Compound	Case	Method	Remark	Gallium-71 quadrupolar coupling C_Q [MHz]	Electric-field-gradient (EFG) asymmetry η
amorphous InGaZnO4 of low density (4.75 g/cm³)	Ga atom (neighbours O at 1.81, 1.84 and 1.87 Å; H at 1.63 Å; nearest metal Zn at 3.03 Å; 1.63 Å from the defect) at an O vacancy holding one H (charge +1; as H on metal; the missing O was bonded to 2 In and 1 Ga; nearest metals Ga at 1.8 Å, In at 2.3 Å, In at 2.7 Å, Zn at 3.2 Å and In at 3.5 Å)	r²SCAN	such values missed their lab check; a learned potential made the glass; the sign means little, as η is near 1	-8.2	0.92